First-principles data

compound	space group	system	functional	remark	result
cubic intermetallic NiAl	Pm-3m, No. 221	freestanding 1.07-nm-thick (111)-oriented thin film, 13 atomic layers, both faces Al-terminated, with 7.1 O atoms/nm² adsorbed in an ordered layer on the top face	DFT-r2SCAN	not checked against measurements	oxygen adsorption energy ΔE_ads per adatom (referenced to ½ O2, negative if favorable, without zero-point correction) -2.97 eV
4H-SiC(0001), with one H on each top Si atom	-	band of the bend of SiH bonded to three C (10 modes per cell) at the reacting site before the step Si-H* + HfCl4 → Si-HfCl3* + HCl, 1.0 nm² cell	DFT-PBEsol	not checked against measurements	IR intensity per cell with the field normal to the surface 0.0 km/mol
diamond cubic Si	-	zinc–fluorine complex (Zn_Si–F_i), charge 0, spin 1/2, about Cs symmetry, nucleus: Zn with 1 F at 2.07 Å and 3 Si at 2.32 to 2.51 Å, part of the defect, 2.51 Å from the atom with the most spin	PBEsol on HSE06 geometries	-	⁶⁷Zn quadrupolar coupling constant CQ -42.1 MHz; site spin magnetisation (Voronoi-cell integration) 0.093 electrons
neutral Zn atom interacting with a neutral W atom in vacuum	-	lowest electronic state found, head-on collision, by centre-of-mass energy	scalar-relativistic PBE0	not checked against measurements; lacks spin-orbit coupling, which matters here	minimum approach distance at an energy of 1 eV 2.086 Å; minimum approach distance at an energy of 3 eV 1.916 Å; minimum approach distance at an energy of 10 eV 1.656 Å; minimum approach distance at an energy of 30 eV 1.383 Å; minimum approach distance at an energy of 100 eV 1.104 Å
aqueous HO2⁻ oxidation of the Ge–Si bond in SiGe below its native oxide (modeled by the cluster Ge(OSiH3)3-SiH3)	-	3 further explicit waters, etchant at 1 mol/L, multistep oxidation	ωB97M-V/SMD//B3LYP-D4	this method missed its lab check	product-complex free energy at 25 °C, referenced to the free reactants -476.3 kJ/mol
gaseous Pt(O2CH)⁺	-	cation of: (formato)platinum	ωB97M-V//ωB97X-D3(BJ)	-	ground-state 2S + 1 value 1
gas-phase dissociation BCl2(OPh) → BCl(OPh) + Cl	-	-	ωB97M-V//ωB97X-D3(BJ)	not checked against measurements	bond dissociation energy at 0 K 5.24 eV
neutral loss of OH on electron ionization of gaseous MnO(OH)2 (products: MnO(OH)⁺ + OH + 2 e⁻)	-	-	CCSD(T)//ωB97X-D3(BJ)	not checked against measurements; some of this molecule's thresholds have a large triples correction; spin-contaminated	thermochemical threshold Eth(0 K) 12.77 eV